Computed values

Formula	Space group	System	observed	Method	Remark	Static εr
GaO4P	I-4, No. 82	-	GaO4P (α, P3121): static permittivity 6.1 (single crystal, along a, 298 K)	DFT (PBEsol)	-	4.7
BaO3S	P2_1/m, No. 11	-	-	DFT (PBEsol)	-	9.0
alpha-AlLiO2	-	+1.5% biaxial (0001) strain at constant perpendicular cell length	-	DFT (PBEsol)	-	12.4
orthorhombic BaO3Ti	-	under biaxial strain of +2% in the (100) plane	unstrained BaO3Ti (orthorhombic perovskite, Amm2): static permittivity 800 (213 to 268 K, approximate, below 100 MHz)	DFT (PBEsol)	-	48.1
tetragonal HfO2	-	uniaxial ε_[001] = +3%, ε⊥ = 0	unstrained HfO2 (phase not stated): static permittivity 25 (bulk value)	DFT (PBEsol)	doubtful	134.7
O8SiSn3	R-3, No. 148	+2.4% biaxial (0001) strain at constant perpendicular cell length	-	DFT (PBEsol)	doubtful	28.3
rock salt BaTe	-	ε_[001] = +2.4%, uniaxial	-	DFT (PBEsol)	-	13.4
CaF2	P42/mnm	+3.6% biaxial strain in the (001) plane	unstrained CaF2 (fluorite, Fm-3m): static permittivity 6.81	DFT-LDA	-	6.2
GeN2OSi	P2_1, No. 4	under biaxial strain of +2% in the (100) plane	-	DFT (PBEsol)	-	6.9
BSb	F-43m	-	-	DFT (PBEsol)	-	12.0
zinc blende AsB	-	-	-	DFT (PBEsol)	-	10.0
AlGaInN3	Cm, No. 8	-	-	DFT (PBEsol)	doubtful	10.8